HSE06 hybrid DFT run on Au3SnSr2Zn4 (P-4m2), neutral missing Au atom (4-fold site), pure-element reservoirs, 30-atom supercell (remark: doubtful: it includes the strain energy of another functional's geometry) finished: E_f = 1.00 eV